When GeSi3 (No. 122) (-3% uniaxial strain along [100]) is calculated with HSE06 hybrid DFT, the lowest zone-centre optic mode frequency (negative when imaginary) is 120.1 cm^-1.
We ran r2SCAN meta-GGA on K2HOCl (No. 11) and found that its mean K–neighbor distance (4 nearest neighbors) is 2.767 Å.
When InGaSeS (Pm) is calculated with r2SCAN meta-GGA, the formation energy is -0.58 eV/atom.
We ran HSE06 hybrid DFT on ZrNi5 (Cmmm) (-0.8% uniaxial strain along [010]) and found that its computed Eg is 0.00 eV. In the lab, unstrained ZrNi5 (AuBe5 type, F-43m) shows a band gap of 0 eV (a metal, no gap).
When GaSc3AlN5 (No. 160) is calculated with r2SCAN meta-GGA, the crystallographic density Dx is 4.835 g/cm3, the average nearest-neighbour interatomic distance is 2.166 Å, the cell parameter a is 3.089 Å, the lattice parameter c is 37.61 Å and the ⟨dNN⟩ (Al site, 6-fold coordination) is 2.110 Å.
When Y4AsSbBi2 (No. 10) is calculated with HSE06 hybrid DFT, the computed Eg is 0.00 eV.
When Al2In3PSb4 (No. 160) is calculated with r2SCAN meta-GGA, the lowest zone-centre optic mode frequency (negative when imaginary) is 28.95 cm^-1.
We ran DFT (PBEsol) on Ni3CuAl4 (P4/mmm) (remark: without LO-TO splitting) and found that its ω_max(Γ) is 370 cm^-1.